{"formula": "LaFe3Ge2", "sg": "P63/mmc, hexagonal", "case": "spin-unpolarized", "xc": "vdW-DF2", "density of electronic states g(E) within roughly 0.4 eV on either side of the Fermi level [states/eV per atom]": 1.644, "ΔE relative to the FM-initialized calculation [meV per Fe atom]": 346.3}
{"formula": "V3Ru2", "sg": "P4/mmm, tetragonal", "case": "+2% isotropic strain within the (110) plane", "xc": "DFT (r2SCAN)", "density of electronic states g(E) within roughly 0.2 eV on either side of the Fermi level [states/eV per atom]": 1.107, "average in-plane stress (tensile positive) [GPa]": 7.117}
{"formula": "L10 FePd", "case": "parallel (FM) spin order", "xc": "PBEsol+SOC", "net magnetic moment μ [μ_B/atom]": 1.61, "experiment": "FePd (disordered fcc, Fm-3m): saturation moment per atom 1.5 μB (298 K, atomically disordered)"}
{"formula": "Pt7In3", "sg": "C2/m, monoclinic", "case": "uniaxially strained by +0.8% along [010]", "xc": "DFT (r2SCAN)", "d_max from In to its first coordination shell [Å]": 3.128, "average Poisson strain [%]": -0.319}